Simulation summary

According to a collision-limit estimate on PBE0-D3(BJ), the gas-phase reaction Ru(CO)4(PMe3) → Ru(CO)3(PMe3) + CO (remark: not checked against measurements) has an upper bound on log10(k∞/s⁻¹) at 200 °C of 1.7, an upper bound on log10(k∞/s⁻¹) at 300 °C of 4.7 and an upper bound on log10(k∞/s⁻¹) at 400 °C of 6.8.